| Formula | System | Method | Remark | Result |
|---|---|---|---|---|
| amorphous In-Zn oxide (In:Zn = 5:1) | In atom (bonded to 6 O; 3.09 Å from the defect) at interstitial H (charge -1; as a hydroxyl; nearest metals Zn at 2.5 Å, In at 2.6 Å, In at 2.6 Å, In at 2.7 Å and In at 3.1 Å) | r2SCAN | such values missed their lab check, which had only other elements; a learned potential made the glass; it may ionize in a larger cell; metals trap two of the electrons, and in HSE06 such forms are almost never as stable as charge +1; includes a lasting rearrangement of the glass | nuclear quadrupole interaction constant C_Q(¹¹⁵In) -285 MHz; η (EFG) 0.38 |
| amorphous indium-zinc oxide (2:1 In:Zn) | In atom (bonded to 5 O at 2.09 to 2.25 Å), defect-free, quenched sample 6 | r2SCAN | such values missed their lab check, which had only other elements; a learned potential made the glass | nuclear quadrupole interaction constant C_Q(¹¹⁵In) -219 MHz; η (EFG) 0.78 |
| amorphous InGaZnO_x (In/Ga/Zn molar ratio 3/2/1) | In atom (bonded to 5 O at 2.07 to 2.29 Å), defect-free, quenched sample 3 | HSE06 on r2SCAN geometries | such values missed their lab check, which had only other elements; a learned potential made the glass | nuclear quadrupole interaction constant C_Q(¹¹⁵In) 231 MHz |
| amorphous InGaZnO_x (In/Ga/Zn molar ratio 3/1/1) | In atom (with a share of the trapped electrons; neighbours O at 2.23, 2.25, 2.28, 2.28 and 2.39 Å; nearest metal Ga at 2.65 Å; 2.62 Å from the defect) at interstitial H (charge -1; as a hydroxyl; nearest metals Ga at 2.4 Å, In at 2.5 Å, In at 2.6 Å, Ga at 2.9 Å and In at 3.1 Å) | LAK on r2SCAN geometries | such values missed their lab check, which had only other elements; a learned potential made the glass; it may ionize in a larger cell; metals trap two of the electrons, and in HSE06 such forms are almost never as stable as charge +1; includes a lasting rearrangement of the glass | nuclear quadrupole interaction constant C_Q(¹¹⁵In) -235 MHz; η (EFG) 0.47 |
| amorphous InGaZnO_x (In/Ga/Zn molar ratio 4/1/1) | In atom (bonded to 6 O; 3.95 Å from the defect) at an O vacancy with one H 2.5 Å away (charge -1; as H on metal; the missing O was bonded to 4 In; the metals nearest to the vacant site are In at 1.9 Å, In at 2.0 Å, In at 2.0 Å, In at 2.4 Å and In at 3.7 Å) | r2SCAN | such values missed their lab check, which had only other elements; a learned potential made the glass; the structure isn't a minimum in HSE06; it may ionize in a larger cell; metals trap two of the electrons, and in HSE06 such forms are almost never as stable as charge +1; includes a lasting rearrangement of the glass | nuclear quadrupole interaction constant C_Q(¹¹⁵In) 109 MHz; η (EFG) 0.06 |
| amorphous In-Ga oxide (In:Ga = 3:1) | In atom (bonded to 6 O; 2.82 Å from the defect) at an O vacancy with one H 2.3 Å away (charge -1; as H on metal; the missing O was bonded to 4 In; the metals nearest to the vacant site are Ga at 1.6 Å, In at 2.2 Å, In at 2.3 Å, In at 2.6 Å and In at 3.7 Å) | LAK on r2SCAN geometries | such values missed their lab check, which had only other elements; a learned potential made the glass; it may ionize in a larger cell; metals trap two of the electrons, and in HSE06 such forms are almost never as stable as charge +1 | nuclear quadrupole interaction constant C_Q(¹¹⁵In) 132 MHz |
| amorphous In-Ga oxide (In:Ga = 2:1) | In atom (bonded to 5 O; 3.00 Å from the defect) at interstitial H (charge -1; as a hydroxyl; nearest metals Ga at 2.4 Å, In at 2.5 Å, In at 2.7 Å, In at 2.9 Å and In at 3.0 Å) | r2SCAN | such values missed their lab check, which had only other elements; a learned potential made the glass; the structure isn't a minimum in HSE06; it may ionize in a larger cell; metals trap two of the electrons, and in HSE06 such forms are almost never as stable as charge +1 | nuclear quadrupole interaction constant C_Q(¹¹⁵In) 332 MHz; η (EFG) 0.51 |
| amorphous InGaZnO_x (In/Ga/Zn molar ratio 10/1/1) | In atom (with a share of the trapped electrons; neighbours O at 2.17, 2.17, 2.21 and 2.22 Å; nearest metal In at 2.96 Å; 1.8 Å from the defect) at an O vacancy holding one H (charge -1; as H on metal; the missing O was bonded to 3 In; nearest metals In at 1.8 Å, In at 2.2 Å, In at 2.2 Å, In at 2.9 Å and In at 3.6 Å) | HSE06 on r2SCAN geometries | such values missed their lab check, which had only other elements; a learned potential made the glass; it may ionize in a larger cell; metals trap two of the electrons, and in HSE06 such forms are almost never as stable as charge +1 | nuclear quadrupole interaction constant C_Q(¹¹⁵In) 271 MHz; η (EFG) 0.69 |
| amorphous In-Ga oxide (In:Ga = 1:1) | In atom (bonded to 5 O; 3.76 Å from the defect) at an O vacancy holding one H (charge -1; as H on metal; the missing O was bonded to 1 In and 3 Ga; nearest metals In at 1.5 Å, Ga at 1.7 Å, Ga at 2.1 Å, Ga at 2.7 Å and Ga at 3.0 Å) | LAK on r2SCAN geometries | such values missed their lab check, which had only other elements; a learned potential made the glass; metals trap two of the electrons, and in HSE06 such forms are almost never as stable as charge +1; includes a lasting rearrangement of the glass | nuclear quadrupole interaction constant C_Q(¹¹⁵In) -104 MHz |
| amorphous InGaZnO_x (In/Ga/Zn molar ratio 5/1/6) | In atom (bonded to 6 O at 2.03 to 2.52 Å), defect-free, quenched sample 7 | r2SCAN | such values missed their lab check, which had only other elements; a learned potential made the glass | nuclear quadrupole interaction constant C_Q(¹¹⁵In) 219 MHz; η (EFG) 0.29 |